Simulation summary

* GeSi2 [C2/m]: r2SCAN computed VBM–CBM gap 0.7 eV